Calculated properties

Formula & Space group & Method & Result & expt. \\
\hline
Li2B4O7 & I41cd & HSE06+D3 & cell parameter a 9.383 angstrom; cell parameter along the c axis 10.305 angstrom & a = 9.47, c = 10.279 Å (diomignite, natural mineral) \\
spinel MnCr2S4 & Fd-3m & BEEF-vdW & longitudinal velocity of sound 5.77 km/s; transverse sound velocity v$_t$ 3.03 km/s; Debye temperature 378 K & - \\